{"compound": "Ca-La-Ir compound CaLa2Ir", "space_group": "R-3m, #166", "method": "DFT (PBEsol)", "compression modulus [GPa]": 23}